r2SCAN meta-GGA predicts that Nb₃Mo₃GaGe in R3 (using the Nb₃Mo₃SnGe cell parameters) has a mean distance to the nearest neighbour of 2.622 Å and a mean distance from the Ga site to its 12 nearest neighbours of 2.862 Å.

r2SCAN meta-GGA predicts that Cs₂SiF₆ in Fm3̄m (using the Cs₂RuF₆ cell parameters) has a mean distance to the nearest neighbour of 2.044 Å and a mean distance from the Si site to its 6 nearest neighbours of 1.706 Å.

r2SCAN meta-GGA predicts that In₃AlAs₂Sb₂ in Amm2 (using the In₃AlP₂Sb₂ cell parameters) has a mean distance to the nearest neighbour of 2.568 Å and a mean distance from the As site to its 4 nearest neighbours of 2.593 Å.

HSE06 hybrid DFT predicts that Ge₄SeTe₃ in Cm (strained +5.4% in shear between [010] and [001]) has a mean distance to the nearest neighbour of 2.706 Å, a shortest distance from Te to its first shell of neighbours of 2.779 Å and a longest distance from Te to its first shell of neighbours of 3.451 Å.

DFT (PBEsol) gives CaLiP in P6₃/mmc (using the SrLiP cell parameters) a mean distance to the nearest neighbour of 2.737 Å and a mean distance from the Ca site to its 12 nearest neighbours of 3.195 Å.

HSE06 hybrid DFT gives Ca₂SnO₄ in Pbam (+3% biaxial strain in (001), no Poisson relaxation) a mean distance to the nearest neighbour of 2.182 Å, a shortest distance from Ca to its first shell of neighbours of 2.396 Å and a longest distance from Ca to its first shell of neighbours of 2.852 Å.

r²SCAN+rVV10 predicts that Mo₂PtS₆ in P3̄m1 (using the Zr₂PtS₆ cell parameters) has a mean distance to the nearest neighbour of 2.468 Å and a mean distance from the Mo site to its 6 nearest neighbours of 2.496 Å.

r2SCAN meta-GGA gives BaNiIrSi₂ in I4̄m2 (using the BaPtIrSi₂ cell parameters) a mean distance to the nearest neighbour of 2.578 Å and a mean distance from the Ni site to its 4 nearest neighbours of 2.341 Å.

DFT (PBEsol) predicts that Ru₆PtPd in Fm3̄m (using the Fe₆PtPd cell parameters) has a mean distance to the nearest neighbour of 2.596 Å and a mean distance from the Ru site to its 12 nearest neighbours of 2.596 Å.

HSE06 hybrid DFT predicts that Pb₂ZrTiN₄ in P4mm (using the Ba₂ZrTiN₄ cell parameters) has a mean distance to the nearest neighbour of 2.152 Å and a mean distance from the Pb site to its first shell of neighbours of 3.158 Å.

DFT (PBEsol) predicts that Co₂NiCu₃Sn₂ in Pm (under uniaxial strain of +1% in the [001] direction, other dimensions fixed) has a mean distance to the nearest neighbour of 2.552 Å, a shortest distance from Co to its first shell of neighbours of 2.524 Å and a longest distance from Co to its first shell of neighbours of 2.841 Å.

r2SCAN meta-GGA gives PbCdSn₂Se₄ in I4/mmm (using the PbCdSn₂S₄ cell parameters) a mean distance to the nearest neighbour of 2.803 Å and a mean distance from the Se site to its 6 nearest neighbours of 2.887 Å.

r²SCAN+rVV10 gives Cu₂MoBr₆ in R3̄ (using the Cu₂MoCl₆ cell parameters) a mean distance to the nearest neighbour of 2.316 Å and a mean distance from the Br site to its 2 nearest neighbours of 2.398 Å.

r2SCAN meta-GGA predicts that Hf3ZrSb2As2 in P-3m1 (+3% biaxial strain in the (10-10) plane, other dimensions held) has a mean distance to the nearest neighbour of 2.767 Å, a shortest distance from Sb to its first shell of neighbours of 2.976 Å and a longest distance from Sb to its first shell of neighbours of 3.038 Å.

r2SCAN meta-GGA predicts that Nb₅MoCo₄ in P4/mmm (-1.5% biaxial strain in (001), no Poisson relaxation) has a mean distance to the nearest neighbour of 2.631 Å, a shortest distance from Nb to its first shell of neighbours of 2.598 Å and a longest distance from Nb to its first shell of neighbours of 3.148 Å.

DFT (PBEsol) gives UPSe in P4/nmm (under uniaxial strain of +2.4% in the [001] direction, other dimensions fixed) a mean distance to the nearest neighbour of 2.803 Å, a shortest distance from U to its first shell of neighbours of 2.852 Å and a longest distance from U to its first shell of neighbours of 3.130 Å.